r2SCAN+SOC predicts that Hf1 Lu3 Pd4 in Cm, #8 ([001] axis strained uniaxially by -0.8%) has an average DOS within approximately ±0.2 eV of the Fermi level of 0.528 states/eV per atom.